{"formula": "aminated m-HfO2(001) (3.8 μ-NH2 and 3.8 μ-OH per nm²)", "case": "reaction O-H* + HfCl4 → O-HfCl3* + HCl at a full inhibitor layer of butanethiol (bound by BuSH + NH2* → C4H9S* + NH3; 3.8 per nm²), less one molecule per cell,, A = 1.06 nm² per cell", "xc": "ωB97M-V//r2SCAN+rVV10", "remark": "not checked against measurements; the slab has a lower form", "ΔE, separated reactants → separated products [eV]": -0.32}
{"formula": "Si(100)-(2×1), with one H on each dimer atom, carrying the product of Ru(PhEt)(Et-chd) → Ru(PhEt)* + Et-chd", "case": "reaction RuH(PhEt)* + H2 → RuH(H2)* + PhEt, 1.18 nm² cell, gas at 10 Pa", "xc": "transition-state theory on r2SCAN+rVV10", "remark": "not checked against measurements; a lower path may exist; the adsorbed product is no minimum; the precursor's own reaction is doubtful; the products lie above the transition state", "log10 of the net rate per site in s⁻¹ at 150 °C, ignoring competing reactions": -12.5, "log10 of the net rate per site in s⁻¹ at 250 °C, ignoring competing reactions": -8.6, "log10 of the net rate per site in s⁻¹ at 350 °C, ignoring competing reactions": -6.1, "log10 of the net rate per site in s⁻¹ at 450 °C, ignoring competing reactions": -4.4}